formula & space group & case & functional & remark & result \\
\hline
LaPdGe2 & Cmcm & (001) surface, 4.4 Å film & HSE06 & doubtful: it includes the strain energy of another functional's geometry & surface energy 1.1 J/m² \\
orthorhombic beryllium silicon nitride & - & Ag dopant on a Be site, 1 in 8 & r2SCAN & - & net spin moment of the cell 1 μB; largest spin moment on one atom 0.293 μB \\